Calculated properties

| crystal | space group | method | Ba 5d partial density of states at the Fermi level per eV per Ba atom | Au 5d partial density of states at the Fermi level per eV per Au atom | Al 3p partial density of states at the Fermi level per eV per Al atom | Ge 4s partial density of states at the Fermi level per eV per Ge atom | Ge 4p partial density of states at the Fermi level per eV per Ge atom |
|---|---|---|---|---|---|---|---|
| Ba2Au3Al4Ge | P-4m2 | r²SCAN | 0.68 | 0.090 | 0.54 | 0.083 | 0.39 |